{"compound": "MgHf2Rh4Sn", "space_group": "#166", "method": "DFT-r2SCAN", "Fermi-level DOS projected onto Hf 5d orbitals (per eV per Hf atom)": 0.44, "Fermi-level DOS projected onto Rh 4d orbitals (per eV per Rh atom)": 0.75, "Fermi-level DOS projected onto Sn 5s orbitals (per eV per Sn atom)": 0.017, "Fermi-level DOS projected onto Sn 5p orbitals (per eV per Sn atom)": 0.53}
{"compound": "TlMn2Se4", "space_group": "#10", "method": "r²SCAN+rVV10", "Fermi-level DOS projected onto Tl 6s orbitals (per eV per Tl atom)": 0.036, "Fermi-level DOS projected onto Tl 6p orbitals (per eV per Tl atom)": 0.19, "Fermi-level DOS projected onto Mn 3d orbitals (per eV per Mn atom)": 0.39, "Fermi-level DOS projected onto Se 4p orbitals (per eV per Se atom)": 0.41}
{"compound": "Y8InAl2", "space_group": "#71", "method": "DFT-r2SCAN", "Fermi-level DOS projected onto Y 4d orbitals (per eV per Y atom)": 0.81, "Fermi-level DOS projected onto In 5s orbitals (per eV per In atom)": 0.014, "Fermi-level DOS projected onto In 5p orbitals (per eV per In atom)": 0.31, "Fermi-level DOS projected onto Al 3p orbitals (per eV per Al atom)": 0.27}
{"compound": "Zr2CBi2", "space_group": "#166", "method": "r²SCAN+rVV10", "Fermi-level DOS projected onto Zr 4d orbitals (per eV per Zr atom)": 0.45, "Fermi-level DOS projected onto C 2p orbitals (per eV per C atom)": 0.056, "Fermi-level DOS projected onto Bi 6s orbitals (per eV per Bi atom)": 0.018, "Fermi-level DOS projected onto Bi 6p orbitals (per eV per Bi atom)": 0.28}
{"compound": "YMg2Pd5", "space_group": "#139", "method": "DFT-r2SCAN", "Fermi-level DOS projected onto Y 4d orbitals (per eV per Y atom)": 0.44, "Fermi-level DOS projected onto Pd 4d orbitals (per eV per Pd atom)": 0.11}
{"compound": "BaLaAgSi3", "space_group": "#69", "method": "DFT-r2SCAN", "Fermi-level DOS projected onto Ba 5d orbitals (per eV per Ba atom)": 0.99, "Fermi-level DOS projected onto La 5d orbitals (per eV per La atom)": 1.00, "Fermi-level DOS projected onto La 4f orbitals (per eV per La atom)": 0.11, "Fermi-level DOS projected onto Ag 4d orbitals (per eV per Ag atom)": 0.053, "Fermi-level DOS projected onto Si 3p orbitals (per eV per Si atom)": 0.26}
{"compound": "Sr2Ga3Si", "space_group": "#187", "method": "DFT-r2SCAN", "Fermi-level DOS projected onto Sr 4d orbitals (per eV per Sr atom)": 0.45, "Fermi-level DOS projected onto Ga 4s orbitals (per eV per Ga atom)": 0.031, "Fermi-level DOS projected onto Ga 4p orbitals (per eV per Ga atom)": 0.29, "Fermi-level DOS projected onto Si 3p orbitals (per eV per Si atom)": 0.19}
{"compound": "Nb3MoTe8", "space_group": "Pm", "method": "r²SCAN+rVV10", "Fermi-level DOS projected onto Nb 4d orbitals (per eV per Nb atom)": 0.46, "Fermi-level DOS projected onto Mo 4d orbitals (per eV per Mo atom)": 0.53, "Fermi-level DOS projected onto Te 5s orbitals (per eV per Te atom)": 0.004, "Fermi-level DOS projected onto Te 5p orbitals (per eV per Te atom)": 0.090}